Calculated properties

Experiment gives GaAs0.5Sb0.5 (alloy, F-43m) a band gap of 0.81 eV.
Q: What does HSE06+D3 give for CuAu-ordered Ga2SbAs?
A: The calculated VBM–CBM gap is 0.77 eV.

Q: What does r²SCANh give for K2AgAuS2 (C2/m)?
A: The calculated VBM–CBM gap is 2.87 eV.

Task: estimate the r2SCAN result for hexagonal LaB3O6 (No. 173).
Answer: calculated VBM–CBM gap 5.24 eV

Task: estimate the HSE06 result for Ga2Si3Se2 (P-3m1).
Answer: calculated VBM–CBM gap 1.55 eV

Q: What does HSEsol give for IrSiTe (P21/c)?
A: The calculated VBM–CBM gap is 1.63 eV.

Task: estimate the HSE06 result for monoclinic CsGaTe2 (No. 15).
Answer: calculated VBM–CBM gap 2.28 eV

Q: What does r2SCAN give for cubic Ti3CdN (No. 221)?
A: The calculated VBM–CBM gap is 0.00 eV.

Task: estimate the HSE06 result for Ba4Zn4Sn19 (I-43m).
Answer: calculated VBM–CBM gap 0.41 eV

Q: What does r2SCAN give for Sr4LaPt2 (P-1) (no spin)?
A: The calculated VBM–CBM gap is 0.00 eV.

Q: What does r2SCAN give for monoclinic Mn4Al3Si5 (No. 5)?
A: The calculated VBM–CBM gap is 0.21 eV.

Task: estimate the HSE06 result for hexagonal Ca2MgSiF2 (No. 194).
Answer: calculated VBM–CBM gap 1.27 eV

Q: What does r2SCAN give for WRe3C2 (P-6m2)?
A: The calculated VBM–CBM gap is 0.00 eV.

Q: What does HSE06 give for pyrochlore Y2Ti2O7 (No. 227)?
A: The calculated VBM–CBM gap is 4.50 eV.

Task: estimate the HSE06 result for NaGeB6 (Imma).
Answer: calculated VBM–CBM gap 2.76 eV

Task: estimate the HSE06 with spin-orbit coupling result for hexagonal SnGeTe2 (No. 186).
Answer: calculated VBM–CBM gap 0.16 eV

Q: What does r2SCAN give for rhombohedral Pb3Sb4O9 (No. 146)?
A: The calculated VBM–CBM gap is 2.57 eV.

Task: estimate the HSE06 result for monoclinic BaSr5O6 (No. 12).
Answer: calculated VBM–CBM gap 4.44 eV

Q: What does HSE06 give for BiCuSn2Se4 (R3m)?
A: The calculated VBM–CBM gap is 0.23 eV.

Task: estimate the r²SCAN+U result for orthorhombic Na3CaFe2(PO4)3 (No. 63).
Answer: calculated VBM–CBM gap 3.46 eV

Task: estimate the r²SCAN+rVV10 result for tetragonal MgCuGe (No. 129).
Answer: calculated VBM–CBM gap 0.00 eV

Task: estimate the r²SCAN+rVV10 result for CsIn2SbAs (Pmmn).
Answer: calculated VBM–CBM gap 0.00 eV

Task: estimate the HSE06 result for triclinic TiMo6S8 (No. 1).
Answer: calculated VBM–CBM gap 0.78 eV

Task: estimate the HSE06 result for monoclinic Mn5TiO12 (No. 12).
Answer: calculated VBM–CBM gap 2.00 eV

In the lab, SiC (4H, P63mc) shows a band gap of 3.26 eV (300 K).
Q: What does HSE06 give for orthorhombic SiC (No. 55)?
A: The calculated VBM–CBM gap is 3.33 eV.